First-principles data

According to rev-vdW-DF2, splitting of CHNC* into co-products CH* and CN* on the (111) face of rhodium (remark: this method missed its lab check) has a transition-state energy relative to the adsorbed reactant of 0.56 eV. According to r²SCAN+rVV10//rev-vdW-DF2, splitting of Al(CH3)2Cl* into co-products Al(CH3)Cl* and CH3* on the (111) face of molybdenum (remark: the same calculation in rev-vdW-DF2 missed its lab check) has a transition-state energy relative to the adsorbed reactant of 0.50 eV and a TS energy vs. gas-phase reactant of -3.28 eV. According to optB88-vdW//rev-vdW-DF2, the surface reaction CH2CHO_ads → CH2CO_ads + H_ads on single-crystal Ru(0001) (remark: the same calculation in rev-vdW-DF2 missed its lab check) has a transition-state energy relative to the adsorbed reactant of 0.26 eV.